Computed values

r2SCAN+rVV10 gives a neutral missing Se atom (site 2 of 2) in MoSe2Te2Zr (Pm) (24-atom cell) an average DOS within approximately ±0.4 eV of the Fermi level of 0.500 states/eV per atom.

LAK gives a Bi dopant on a Ni site in NiO (R-3m) (under -3% of biaxial strain in the (0001) plane, 1 in 14) (remark: doubtful: the moment doesn't fit the electron count, so bands are partly filled on this k-mesh) a total spin magnetic moment of the cell of 2.402 μ_B and a maximum site-projected spin moment of 1.579 μ_B.

HSE06 predicts that the (100) surface of ZrSiTe (P4/nmm) (20.4 Å film) (remark: doubtful: the step to a band edge, which was taken from another method's bands, may not hold here) has a theoretical band gap of 0.00 eV.

r2SCAN predicts that a neutral Al-on-In antisite in Al3InPAs3 (Pm) (32-atom cell) has a theoretical largest eigenvalue gap in the neighborhood of the Fermi level of 1.898 eV and a theoretical highest occupied to lowest unoccupied eigenvalue gap of 1.898 eV.

PBEsol predicts that C3V2Zr (Immm) has a V/N of 10.1 Å3/atom.

PET-OMAD-S+D3(BJ) (machine-learned potential) gives a CaO6SrTi2(100) slab (I-42m) (5.4 Å film) a surface energy of 1.39 J m-2.

HSE03 gives a (110) film of TiO2 (about 10 Å thick) a theoretical band gap of 2.65 eV.

r2SCAN predicts that an Al2N5Sc3(110) slab (C2/m) (11.6 Å film) has a theoretical band gap of 0.88 eV.